{"formula": "Ge2Se3", "sg": "#166", "xc": "vdW-DF3-opt2", "heat of formation [eV/atom]": -0.2}
{"formula": "InSnSe", "sg": "R-3m", "xc": "r2SCAN+rVV10", "heat of formation [eV/atom]": -0.4}
{"formula": "YCo5", "sg": "P6/mmm", "xc": "r2SCAN", "heat of formation [eV/atom]": -0.1}
{"formula": "K2CrO4", "sg": "#62", "xc": "r2SCAN", "heat of formation [eV/atom]": -2.1, "measured": "formation enthalpy -1382.8 kJ/mol (298 K)"}
{"formula": "Ra2La2O5", "sg": "#64", "xc": "HSE06", "heat of formation [eV/atom]": -2.9}
{"formula": "Ga4Sb2S9", "sg": "#165", "xc": "HSE06", "heat of formation [eV/atom]": -0.4}
{"formula": "TbFe4Al8", "sg": "#139", "xc": "r2SCAN", "heat of formation [eV/atom]": -0.4}
{"formula": "Sr3B2S6", "sg": "#15", "xc": "r2SCAN", "heat of formation [eV/atom]": -1.6}
{"formula": "Ni3SeO6", "sg": "#146", "xc": "r2SCAN+U", "heat of formation [eV/atom]": -1.0}
{"formula": "Y3ZrO6", "sg": "R-3", "xc": "r2SCAN+rVV10", "heat of formation [eV/atom]": -3.7}
{"formula": "Pd2GaTe", "sg": "#14", "xc": "r2SCAN", "heat of formation [eV/atom]": -0.5}
{"formula": "Cu2Mg3O5", "sg": "#12", "xc": "r2SCAN+U", "heat of formation [eV/atom]": -1.8}
{"formula": "CrGeO4", "sg": "#109", "xc": "r2SCAN+U", "heat of formation [eV/atom]": -2.0}
{"formula": "Sm2MnRhO6", "sg": "P-1", "xc": "r2SCAN", "heat of formation [eV/atom]": -2.7}
{"formula": "Sb2Si2Te5", "sg": "#164", "xc": "r2SCAN+D4", "heat of formation [eV/atom]": 0.1}
{"formula": "ZnSiAsP", "sg": "Cc", "xc": "r2SCAN", "heat of formation [eV/atom]": -0.3}
{"formula": "Mg2SnGeN4", "sg": "#31", "xc": "r2SCAN", "heat of formation [eV/atom]": -0.6}
{"formula": "CdVO3Cl", "sg": "#62", "xc": "r2SCAN+rVV10", "heat of formation [eV/atom]": -2.1}
{"formula": "V3AsN", "sg": "#63", "xc": "r2SCAN", "heat of formation [eV/atom]": -0.9}
{"formula": "MgIn5O8", "sg": "#216", "xc": "r2SCAN", "heat of formation [eV/atom]": -1.9}
{"formula": "SiAsS", "sg": "#2", "xc": "r2SCAN+D4", "heat of formation [eV/atom]": -0.4}
{"formula": "HgBi2", "sg": "P-3m1", "xc": "r2SCAN+rVV10", "heat of formation [eV/atom]": 0.1}
{"formula": "Li2SrPbO4", "sg": "#121", "xc": "rev-vdW-DF2", "heat of formation [eV/atom]": -1.9}
{"formula": "CaNi4P2", "sg": "P42/mnm", "xc": "r2SCAN", "heat of formation [eV/atom]": -0.7}